First-principles data

rhombohedral MoCr2W3N6 (R3) was studied in PET-OMat-S (machine-learned potential), where its G_Hill equals 220.9 GPa, its isotropic Young's modulus in the Voigt–Reuss–Hill (VRH) scheme equals 547.5 GPa, its C11 equals 553.3 GPa, its C12 equals 211.6 GPa, its C13 equals 217.2 GPa and its C33 equals 791.5 GPa.